{"compound": "ordered Sn0.25Si0.25Ge0.5", "space_group": "#6", "method": "r²SCAN", "formation energy [eV/atom]": 0.07}
{"compound": "VSe", "space_group": "P63/mmc", "system": "(11-20) surface, 5.5 Å film", "method": "PBE", "remark": "not the ground state", "density of states within about 0.4 eV of the Fermi level [states/eV per atom]": 0.599, "spin polarisation near the Fermi level [%]": 22.94, "largest spin moment on one atom [μB]": 2.275}
{"compound": "Mn7VN2", "space_group": "#123", "method": "LDA", "remark": "doubtful", "volume [Å³/atom]": 9.9}
{"compound": "In3PAsSb(100) surface", "space_group": "#44", "system": "slab thickness = 10.9 Å", "method": "HSE06", "calculated smallest direct gap [eV]": 1.136}
{"compound": "CSi5", "space_group": "#187", "system": "substitutional B on the Si site (BSi) (site 1 of 5), 3.33% B doping", "method": "r²SCAN", "density of states within about 0.4 eV of the Fermi level [states/eV per atom]": 0.086}
{"compound": "B4P3N", "space_group": "#215", "method": "SCAN", "hole mass (harmonic mean over directions) [m_e]": 0.278, "energy of mixing from BN and BP in the F-43m structure [meV/atom]": 364.7}
{"compound": "BiSnSbTe4", "space_group": "#160", "system": "2D sheet, 2-layer-thick film", "method": "SCAN", "calculated band gap [eV]": 0.47}
{"compound": "rocksalt magnesium selenide(001) surface", "space_group": "#225", "system": "slab thickness = 5.4 Å", "method": "HSE06@PBE", "electron affinity [eV]": 2.78}
{"compound": "BiSbSeTe2", "space_group": "#160", "system": "substitutional P on the Se site (PSe), 1-in-7 replacement", "method": "rSCAN", "remark": "doubtful: it includes the strain energy of another functional's geometry", "substitution energy [eV]": 1.57}
{"compound": "Ta2BP(11-20) surface", "space_group": "#166", "system": "slab thickness = 6.7 Å", "method": "PBEsol", "mean distance to the nearest neighbour [Å]": 2.260, "distance between the film's outermost nuclei [Å]": 5.617, "shortest distance between two atoms [Å]": 2.156}
{"compound": "Pt6ZnAl", "space_group": "P4/mmm", "system": "Ge substituting for Al, 1 in 4", "method": "PBEsol", "substitution energy [eV]": 1.59}
{"compound": "ordered MgS0.5Se0.5", "space_group": "#160", "system": "neutral H interstitial defect (H_i), 32-atom host supercell, chemical potentials taken from the elemental phases", "method": "SevenNet-0 (machine-learned potential)", "formation energy [eV]": 1.54}
{"compound": "KHg2", "space_group": "Imma", "system": "neutral Hg vacancy, 24-atom cell", "method": "r²SCAN", "mean outward shift of the defect site's first shell of neighbours [Å]": -0.016, "largest shift of a host atom [Å]": 0.079}
{"compound": "GaIn5P2As4", "space_group": "#6", "method": "PBE", "volume [Å³/atom]": 27.5}
{"compound": "InAlN2", "space_group": "Pmn21", "method": "LDA", "bulk modulus [GPa]": 172}
{"compound": "Fe2NiC", "space_group": "Cc", "method": "PET-OMat-S (machine-learned potential)", "volume [Å³/atom]": 9.9}